InGaZnO4 in a low-density amorphous state at 5.53 g/cm³, O atom (bonded to 1 In, 1 Ga and 2 Zn; 2.58 Å from the defect) at an O vacancy holding one H (charge +1; as H on metal; the missing O was bonded to 3 In and 1 Zn; nearest metals In at 1.8 Å, In at 2.5 Å, In at 2.8 Å, In at 2.9 Å and Zn at 3.0 Å) / r²SCAN (remark: not checked against measurements; a learned potential made the glass; without the cell's charged background, about 0.2 eV higher per unit of positive charge; with the core hole its sign may differ) / ΔEB(O 1s, initial state) with respect to the pristine-film O average: 0.11 eV / ΔEB(O 1s, initial state) with respect to the same site in the defect-free cell: 0.10 eV